Simulation summary

strontium calcium bismuth oxide Sr<sub>2</sub>CaBiO<sub>6</sub> (P2<sub>1</sub>/c); r2SCAN; density of states at the Fermi level with spin-orbit coupling 0.48 per eV per atom